BaO<sub>3</sub>Ta in Pm-3m, cubic was studied in optB88-vdW, where its K<sub>0</sub> equals 183 GPa.

Within MACE-MPA-0 (machine-learned potential), Cd<sub>5</sub>MgS<sub>3</sub>Se<sub>3</sub> in Pm, monoclinic is found to have a K<sub>0</sub> of 45 GPa.

CsAu2Cl3 in Cmcm was studied in PET-MAD-S 1.6 (machine-learned potential) (remark: without LO-TO splitting), where its ω<sub>max</sub>(Γ) equals 273 cm⁻¹.

Within DFT (PBEsol), AsGaInP in P3m1, trigonal (+2.4% equibiaxial strain in (0001), other strain components zero) is found to have a wavenumber of the lowest-lying optical phonon at the Brillouin zone centre (negative if imaginary) of 52.40 cm⁻¹.

SiSbAsO7 in P63 (+2.4% biaxial strain in the (11-20) plane) was studied in PET-MAD-S 1.6 (machine-learned potential), where its strain energy equals 8.051 meV per atom and its average in-plane stress (σ<sub>xx</sub> + σ<sub>yy</sub>)/2 (tensile > 0) equals 3.929 GPa.

Within PET-OMat-S (machine-learned potential), Li2GeMoO6 in R-3 (+1.5% shear strain between [11-20] and [1-100]) is found to have a strain energy of 0.813 meV per atom and a shearing stress of 1.717 GPa.

Within PET-OMat-S+D3(BJ) (machine-learned potential), defect chalcopyrite Ga<sub>2</sub>Se<sub>4</sub>Zn is found to have a V/N of 23.8 A^3/atom.

Within DFT (PBEsol), GeHfO<sub>6</sub>Sr<sub>2</sub> in Fm-3m, cubic is found to have a hole effective mass (harmonic mean over directions) of 1.102 mₑ.